formula	space group	theory	result
C2H6FeO6	P21/c	r²SCAN+U+rVV10 shifted to the HSE06 gap	index of refraction at 589 nm for light polarized 39° from the c-axis 1.57; nb(589 nm) 1.57; RI at 589 nm (vibration direction 32° from a) 1.66
NbInMg2N4	No. 31	r²SCAN shifted to the HSE06 gap	real part of the refractive index for E ∥ a at 589 nm 2.43; nb(589 nm) 2.34; refractive index along the c axis at 589 nm 2.44
AlSCl	No. 29	r²SCAN+rVV10 shifted to the HSE06 gap	real part of the refractive index for E ∥ a at 589 nm 1.95; nb(589 nm) 1.92; refractive index along the c axis at 589 nm 1.98
BaH2Br4	No. 43	r²SCAN+rVV10 shifted to the HSE06 gap	real part of the refractive index for E ∥ a at 589 nm 1.88; nb(589 nm) 1.98; refractive index along the c axis at 589 nm 1.75
C15H10O2	No. 2	r²SCAN+rVV10 shifted to the HSE06 gap	index of refraction at 589 nm for light polarized 40° from the c-axis 1.60; RI at 589 nm (vibration direction 31° from a) 2.03; index of refraction at 589 nm for light polarized 54° from the c-axis 2.35
C14H10N2O	No. 2	r²SCAN+rVV10 shifted to the HSE06 gap	index of refraction at 589 nm for light polarized 44° from the c-axis 1.60; index of refraction at 589 nm for light polarized 51° from the c-axis 2.06; refractive index n at 37° from [010] (λ = 589 nm) 2.21
Ni5O6	No. 12	r²SCAN+U shifted to the HSE06 gap	RI at 589 nm (vibration direction 33° from a) 2.42; index of refraction at 589 nm for light polarized 54° from the c-axis 3.82; nb(589 nm) 4.04
Cs2SbF5	Cmcm	r²SCAN shifted to the HSE06 gap	real part of the refractive index for E ∥ a at 589 nm 1.63; nb(589 nm) 1.57; refractive index along the c axis at 589 nm 1.62
RuSiON5H12F7	No. 7	r²SCAN+rVV10 shifted to the HSE06 gap	RI at 589 nm (vibration direction 41° from a) 1.54; nb(589 nm) 1.55; index of refraction at 589 nm for light polarized 20° from the c-axis 1.92
VMgAs2O7	No. 14	r²SCAN+U shifted to the HSE06 gap	RI at 589 nm (vibration direction 5° from a) 1.88; refractive index at 589 nm approximately along c* 1.94; nb(589 nm) 1.96
Sr5Ge2N6	C2/c	r²SCAN shifted to the HSE06 gap	index of refraction at 589 nm for light polarized 4° from the c-axis 2.32; refractive index n for 589 nm light polarised nearly normal to the b–c plane 2.36; nb(589 nm) 2.38
Nb2Co2O7	No. 12	r²SCAN+U shifted to the HSE06 gap	RI at 589 nm (vibration direction 22° from a) 2.07; index of refraction at 589 nm for light polarized 33° from the c-axis 2.11; nb(589 nm) 2.16
Cs4B2S5	No. 8	r²SCAN+rVV10 shifted to the HSE06 gap	RI at 589 nm (vibration direction 27° from a) 1.81; index of refraction at 589 nm for light polarized 33° from the c-axis 1.93; nb(589 nm) 2.01
Bi2GeS4	No. 62	r²SCAN+rVV10 shifted to the HSE06 gap	real part of the refractive index for E ∥ a at 589 nm 4.44; nb(589 nm) 4.37; refractive index along the c axis at 589 nm 4.52
ThTl2I4Br2	No. 12	r²SCAN shifted to the HSE06 gap + spin-orbit coupling	RI at 589 nm (vibration direction 21° from a) 2.24; nb(589 nm) 2.29; index of refraction at 589 nm for light polarized 15° from the c-axis 2.33
ZrLi2N2	No. 164	r²SCAN shifted to the HSE06 gap	real part of the refractive index at 589 nm with the electric field perpendicular to c 2.79; refractive index along the c axis at 589 nm 2.45
Pd3CoNa3O8	No. 12	r²SCAN+U shifted to the HSE06 gap	refractive index at 589 nm approximately along c* 2.39; refractive index n at 3° from [010] (λ = 589 nm) 3.00; RI at 589 nm (vibration direction 4° from a) 3.58
P2Se	No. 12	r²SCAN+rVV10 shifted to the HSE06 gap	RI at 589 nm (vibration direction 25° from a) 2.82; index of refraction at 589 nm for light polarized 19° from the c-axis 3.37; nb(589 nm) 3.43
Fr3NbF8	I-42m	r²SCAN shifted to the HSE06 gap	real part of the refractive index at 589 nm with the electric field perpendicular to c 1.60; refractive index along the c axis at 589 nm 1.62
KSbIF3	P-1	r²SCAN shifted to the HSE06 gap	index of refraction at 589 nm for light polarized 56° from the c-axis 1.81; index of refraction at 589 nm for light polarized 37° from the c-axis 2.03; refractive index n at 41° from [010] (λ = 589 nm) 2.10
MnNb(PO4)2	P21/m	r²SCAN+U shifted to the HSE06 gap	RI at 589 nm (vibration direction 14° from a) 1.82; nb(589 nm) 1.95; index of refraction at 589 nm for light polarized 12° from the c-axis 2.04
C2H4N4O	No. 14	r²SCAN+rVV10 shifted to the HSE06 gap	RI at 589 nm (vibration direction 5° from a) 1.48; nb(589 nm) 1.72; refractive index at 589 nm approximately along c* 2.00
Np3Na2RbS8	No. 8	r²SCAN+rVV10 shifted to the HSE06 gap	RI at 589 nm (vibration direction 6° from a) 1.99; refractive index at 589 nm approximately along c* 2.23; nb(589 nm) 2.45
DyTbS2Cl2	No. 25	r²SCAN+rVV10 shifted to the HSE06 gap	real part of the refractive index for E ∥ a at 589 nm 2.17; nb(589 nm) 2.29; refractive index along the c axis at 589 nm 2.07
Y2K2TeS6	No. 12	r²SCAN+rVV10 shifted to the HSE06 gap	n(589 nm, E ⊥ ab) 2.50; real part of the refractive index for E ∥ a at 589 nm 2.85; nb(589 nm) 2.87
PaAc2TlS6	No. 146	r²SCAN+rVV10 shifted to the HSE06 gap	real part of the refractive index at 589 nm with the electric field perpendicular to c 2.56; refractive index along the c axis at 589 nm 2.52
C4H6CuN8	No. 14	r²SCAN+rVV10 shifted to the HSE06 gap	RI at 589 nm (vibration direction 32° from a) 1.52; index of refraction at 589 nm for light polarized 52° from the c-axis 1.65; nb(589 nm) 2.01
PaNi2Na2S4	No. 12	r²SCAN shifted to the HSE06 gap	index of refraction at 589 nm for light polarized 12° from the c-axis 2.67; refractive index n at 10° from [010] (λ = 589 nm) 3.18; RI at 589 nm (vibration direction 15° from a) 3.35
K2HoYSe4	P2/m	r²SCAN+rVV10 shifted to the HSE06 gap	n(589 nm, E ⊥ ab) 2.30; nb(589 nm) 2.47; real part of the refractive index for E ∥ a at 589 nm 2.47
Pr5C2Br8	No. 2	r²SCAN+rVV10 shifted to the HSE06 gap	refractive index n at 37° from [010] (λ = 589 nm) 0.87; RI at 589 nm (vibration direction 30° from a) 2.81; index of refraction at 589 nm for light polarized 28° from the c-axis 2.97
CoC4N6	No. 58	r²SCAN shifted to the HSE06 gap	real part of the refractive index for E ∥ a at 589 nm 1.54; nb(589 nm) 1.59; refractive index along the c axis at 589 nm 2.06
Sr3IO6	R-3	r²SCAN shifted to the HSE06 gap	real part of the refractive index at 589 nm with the electric field perpendicular to c 2.08; refractive index along the c axis at 589 nm 2.00